Calculated properties

| Crystal | Case | Functional | Remark | Result |
|---|---|---|---|---|
| the reaction cyclo[CCHCHCHCH]* → CHCHCHCHC* on Al/Cu-terminated θ-CuAl2(101) | - | harmonic transition-state theory on rev-vdW-DF2 | this method missed its lab check on barriers | log10 k<sub>fwd</sub> (s⁻¹) at 200 °C -3.8; log10 k<sub>fwd</sub> (s⁻¹) at 300 °C -0.8; log10 k<sub>fwd</sub> (s⁻¹) at 400 °C 1.3; log10 of the reverse rate constant in s⁻¹ at 300 °C 4.5 |
| the reaction SiHCl3* → SiHCl2* + Cl* on Si-terminated CoSi2(111) precovered with 1.8 PF3 per nm² | 1.12 nm² cell | harmonic transition-state theory on RPBE//rev-vdW-DF2 | the reactant is unbound in this method, so this means little | log10 k<sub>fwd</sub> (s⁻¹) at 200 °C -3.5; log10 k<sub>fwd</sub> (s⁻¹) at 300 °C -0.7; log10 k<sub>fwd</sub> (s⁻¹) at 400 °C 1.2 |